Calculated properties

- antiparallel-oriented AlSe-on-HfSe2 heterobilayer (GaSe-type AlSe), AbC-AccA, sites lettered from the bottom, anions in capitals, strained to a common lattice: optB86b-vdW (remark: not checked against measurements; sensitive to the choice of valence shells) interlayer spacing between the facing atomic planes 3.156 Å
- the reaction SiHCl3* → SiCl3* + H* on Ni/Si-terminated NiSi(111) precovered with 1.7 CH2CHCH2 per nm², 1.16 nm² cell: harmonic transition-state theory on RPBE//rev-vdW-DF2 (remark: may be too fast, as any rise to the separated fragments isn't counted; the reactant is unbound in this method, so this means little) log10 of the forward rate constant in s⁻¹ (200 °C) 7.4, log10 of the forward rate constant in s⁻¹ (300 °C) 8.2, log10 of the forward rate constant in s⁻¹ (400 °C) 8.7